{"formula": "M'-yttrium tantalate", "sg": "P2/c, no. 13", "xc": "LDA", "remark": "doubtful: it includes the strain energy of another functional's geometry", "energy difference ΔE with respect to the P-4m2 phase [meV atom⁻¹]": -191.2}
{"formula": "monoclinic aluminum tantalate (AlTaO4)", "sg": "P2/c, no. 13", "xc": "PBE", "energy difference ΔE with respect to the P-4m2 phase [meV atom⁻¹]": -204.5}